Simulation summary

TASK predicts that V_O–2H complex near the interface of a-Al2O3 on a-InGaZn4O7 (1.9 Å into the a-Al2O3 from interface 1) (remark: one site in one model; shallow levels aren't counted; the passivant doesn't stay bonded at the defect; its depth differs with its charge) has a stable charge with the Fermi level at the VBM of amorphous InGaZn4O7 of 4 e and a stable charge with the Fermi level at the CBM of amorphous InGaZn4O7 of 2 e. HSE06 hybrid DFT gives missing O atom with N added, near the boundary of amorphous HfO2 on amorphous InGaZn4O7 (1.8 Å into the a-InGaZn4O7 from interface 1) (remark: one site in one model; shallow levels aren't counted; includes a wider rearrangement of the stack) a stable charge with the Fermi level at the VBM of amorphous InGaZn4O7 of 4 e and a stable charge with the Fermi level at the CBM of amorphous InGaZn4O7 of -1 e.